When Cl on O's site next to Si on Al's site in alpha-Al2O3 in R-3c (charge +1, spin 1/2, about C1 symmetry) is calculated with DFT-HSE06 (remark: this charge is never the stable one), the total spin population on the Al atoms is 0.04 electrons, the total spin population on the Cl atoms is 0.11 electrons, the total spin population on the O atoms is 0.34 electrons and the total spin population on the Si atoms is 0.52 electrons.